Relaxed structures from a DFT study of the aqueous cleavage of the Si-O bond of Si(OH)2-O in the ring Si(OH)2O(SiH2O)4 (a cluster model of SiO2) by H2PO4⁻; 3 further explicit waters

They can include metastable forms and fragments. Learned potentials proposed many of the starting structures.

The reactants' complex (18 H, 14 O, 1 P and 5 Si atoms, charge -1, singlet), relaxed in B3LYP-D4 in a continuum of water:
38
pbc="F F F"
O 1.439 -2.703 -1.597
Si 1.194 -1.375 -0.699
O 0.709 -0.079 -1.557
O 0.101 -1.712 0.464
Si -1.005 -1.322 1.588
O -1.151 0.327 1.695
Si -0.53 1.569 2.59
O 1.013 1.869 2.11
Si 2.588 1.704 2.584
O 3.457 1.17 1.315
Si 3.865 0.026 0.216
O 2.622 -1.007 -0.015
O -1.793 0.348 -1.981
P -2.621 1.545 -1.548
O -1.687 2.834 -1.474
O -3.123 1.29 -0.038
O -3.83 1.886 -2.349
O -0.728 -3.831 -2.646
O 0.834 2.524 -0.743
O -2.749 -2.169 -1.938
H 0.641 -3.153 -1.996
H -0.277 0.072 -1.733
H -0.566 -1.835 2.901
H -2.321 -1.842 1.18
H -1.35 2.754 2.297
H -0.527 1.184 4.015
H 3.107 3.03 2.963
H 2.64 0.735 3.698
H 5.005 -0.75 0.74
H 4.192 0.715 -1.047
H -0.744 2.698 -1.147
H -2.424 0.947 0.56
H -1.489 -3.252 -2.373
H -0.914 -4.697 -2.252
H 0.944 1.592 -1.043
H 0.944 2.474 0.223
H -2.425 -1.229 -1.936
H -3.038 -2.335 -1.028

The products' complex (18 H, 14 O, 1 P and 5 Si atoms, charge -1, singlet), relaxed in B3LYP-D4 in a continuum of water:
38
pbc="F F F"
O 2.709 -1.261 2.251
Si 1.842 -0.124 1.492
O 1.643 1.171 2.461
O 2.627 0.305 0.143
Si 3.176 -0.038 -1.355
O 2.204 -1.14 -2.076
Si 0.745 -1.772 -2.445
O -0.373 -0.561 -2.55
Si -0.422 1.061 -2.85
O 0.035 1.861 -1.507
Si -0.126 3.09 -0.431
O -0.29 2.513 1.095
O 0.368 -0.707 1.028
P -1.079 -0.859 1.713
O -1.767 -2.003 0.87
O -1.809 0.455 1.528
O -0.917 -1.341 3.123
O -3.536 1.115 -0.432
O -2.881 -1.346 -1.388
O 1.258 -2.583 4.052
H 2.254 -1.782 2.972
H 1.016 1.841 2.096
H 4.527 -0.622 -1.263
H 3.164 1.211 -2.141
H 0.857 -2.434 -3.759
H 0.301 -2.703 -1.394
H -1.814 1.396 -3.202
H 0.528 1.371 -3.937
H 1.109 3.899 -0.436
H -1.307 3.89 -0.826
H -2.186 -1.738 -0.018
H -0.944 1.762 1.269
H -2.949 0.9 0.337
H -4.422 1.222 -0.056
H -2.107 -1.15 -1.948
H -3.242 -0.455 -1.15
H 1.406 -2.285 4.962
H 0.4 -2.161 3.772

An intermediate (18 H, 14 O, 1 P and 5 Si atoms, charge -1, singlet), relaxed in B3LYP-D4 in a continuum of water:
38
pbc="F F F"
O -0.133 0.253 -0.972
Si -0.929 0.06 0.483
O -2.595 -0.163 0.508
O -0.102 0.247 1.921
Si 0.802 1.405 2.624
O 1.899 2.001 1.557
Si 2.941 1.685 0.338
O 2.998 0.083 0.016
Si 3.19 -1.487 0.423
O 1.94 -2.011 1.328
Si 0.384 -2.535 1.449
O -0.645 -1.684 0.518
O -1.258 1.862 0.489
P -1.213 3.107 -0.414
O -2.698 3.436 -0.861
O -0.435 2.667 -1.728
O -0.623 4.323 0.198
O -1.55 -3.072 -1.656
O 0.713 -1.787 -2.549
O -4.075 1.246 -1.281
H -0.209 1.684 -1.648
H -2.843 -1.098 0.558
H 1.522 0.761 3.744
H -0.007 2.539 3.111
H 2.492 2.381 -0.88
H 4.285 2.14 0.756
H 4.421 -1.64 1.227
H 3.261 -2.262 -0.835
H 0.03 -2.495 2.883
H 0.34 -3.933 0.958
H -3.25 2.62 -1.091
H -3.92 0.861 -2.157
H -1.316 -2.628 -0.805
H -0.034 -2.402 -2.354
H -1.536 -4.02 -1.46
H 1.513 -2.272 -2.297
H 0.222 -0.535 -1.452
H -3.582 0.663 -0.649

An intermediate (18 H, 14 O, 1 P and 5 Si atoms, charge -1, singlet), relaxed in B3LYP-D4 in a continuum of water:
38
pbc="F F F"
O 0.411 2.522 -0.197
Si 0.937 0.752 -0.748
O 2.449 1.466 -0.859
O 1.502 -0.753 -1.356
Si 1.896 -2.248 -0.897
O 0.591 -3.258 -0.945
Si -0.68 -3.879 -0.141
O -1.795 -2.686 0.141
Si -2.968 -1.914 -0.742
O -2.309 -0.768 -1.684
Si -1.295 -0.007 -2.717
O -0.248 0.928 -1.89
O 0.477 0.126 0.728
P -0.591 0.212 1.903
O -0.735 -1.324 2.355
O 0.013 0.939 3.068
O -1.913 0.683 1.367
O 1.249 3.203 2.204
O 3.784 2.511 1.351
O -2.223 2.812 -0.152
H -0.574 2.706 -0.231
H 3.108 0.848 -1.21
H 2.439 -2.275 0.482
H 2.873 -2.797 -1.86
H -0.264 -4.379 1.183
H -1.297 -4.921 -0.983
H -3.907 -1.302 0.209
H -3.618 -2.927 -1.6
H -0.59 -1.02 -3.53
H -2.102 0.892 -3.566
H -1.226 -1.85 1.686
H -2.507 3.565 0.387
H 0.851 2.403 2.634
H 2.201 2.984 2.075
H -2.222 2.027 0.466
H 3.356 2.119 0.555
H 4.189 1.762 1.812
H 0.74 2.846 0.702

An intermediate (18 H, 14 O, 1 P and 5 Si atoms, charge -1, singlet), relaxed in B3LYP-D4 in a continuum of water:
38
pbc="F F F"
O 0.013 -0.325 -1
Si -0.921 -0.112 0.354
O -2.506 -0.551 0.335
O -0.122 0.115 1.797
Si 0.576 1.413 2.5
O 1.55 2.203 1.415
Si 2.984 1.936 0.644
O 2.973 0.466 -0.059
Si 3.09 -1.164 -0.064
O 2.131 -1.818 1.088
Si 0.767 -2.543 1.609
O -0.56 -2.013 0.736
O -1.211 1.596 0.141
P -0.937 2.7 -0.945
O -0.26 3.895 -0.094
O -2.237 3.244 -1.467
O 0.054 2.16 -1.949
O -1.579 -3.664 -0.917
O -0.219 -2.332 -2.807
O -4.16 1.457 -0.614
H 0.161 0.527 -1.49
H -3.114 0.163 0.023
H 1.412 0.904 3.604
H -0.421 2.391 2.969
H 3.109 2.967 -0.4
H 4.077 2 1.637
H 4.481 -1.529 0.276
H 2.712 -1.656 -1.4
H 0.591 -2.272 3.041
H 0.842 -3.992 1.334
H 0.49 3.571 0.445
H -3.526 2.132 -0.969
H -1.014 -2.685 0.099
H -1.184 -3.267 -1.74
H -2.538 -3.552 -1.003
H -0.705 -1.976 -3.565
H -0.112 -1.568 -2.184
H -4.687 1.178 -1.378
